Calculated properties

Compound & Symmetry & Case & Functional & Remark & Energy of substitution [eV] \\
\hline
RbTlI₂ & R3m, no. 160 & point defect Hg(Tl), 1-in-7 replacement & HSE06 hybrid DFT & - & 1.73 \\
rhombohedral Ni₃C & - & point defect Cl(C), 1-in-8 replacement & r2SCAN meta-GGA & - & 2.55 \\
Rb₂TeO₂F₄ & I4/m, no. 87 & point defect Sr(Rb), 1-in-8 replacement & r2SCAN meta-GGA & - & -1.16 \\
Co3NiAl4 & P4/mmm & Mn substituting for Co (site 2 of 2), 1 in 12 & PET-OMat-S (machine-learned potential) & - & 0.78 \\
fergusonite LaNbO₄ & - & point defect Re(Nb), 1-in-4 replacement & GGA-PBEsol & - & 5.29 \\
Fe₂Pd₃Ni₃ & Pmmm, no. 47 & point defect Zn(Ni) (site 2 of 3), 1-in-12 replacement & GGA-PBEsol & - & -0.36 \\
UPTe & I4/mmm & Se substituting for P, 1 in 10 & GGA-PBEsol & - & -0.05 \\
Sr₂Ag₄BiSb₃ & P4̄m2, no. 115 & point defect Pb(Sb) (4-fold site), 1-in-12 replacement & GGA-PBEsol & doubtful & 0.16 \\
TiMoGe₄ & C2/m, no. 12 & vanadium at the Ti position, 1-in-6 replacement & GGA-PBEsol & - & 0.55 \\
Ca₂Ir₂GaSi & P4mm, no. 99 & point defect Y(Ca) (8-fold site), 1-in-8 replacement & SOGGA & doubtful: it includes the strain energy of another functional's geometry & -0.47 \\
PbSnS₂ & P2₁/c, no. 14 & point defect Al(Pb), 1-in-8 replacement & r2SCAN+rVV10 & - & 0.20 \\
Sn5Ge3Si4 & Pm & In substituting for Sn (site 5 of 5), 1 in 10 & r2SCAN+rVV10+SOC & doubtful: it includes the strain energy of another functional's geometry & 0.07 \\
InGa4N5 & Imm2 & As substituting for N (next to 2 Ga and 2 In), 1 in 15 & MACE-MPA-0 (machine-learned potential) & - & 2.43 \\
huntite (CaMg₃C₄O₁₂) & - & point defect P(O) (site 2 of 3), 1-in-24 replacement & r2SCAN meta-GGA & - & 6.97 \\
Mg2Hg3Zn2Te7 & P1 & Al substituting for Zn (site 1 of 2), 1 in 4 & HSE06 hybrid DFT & doubtful: it includes the strain energy of another functional's geometry & 1.03 \\
TaMo3S4Te4 & Pm & Sb substituting for Te (site 3 of 4), 1 in 8 & vdW-DF2 & doubtful: it includes the strain energy of another functional's geometry & 0.91 \\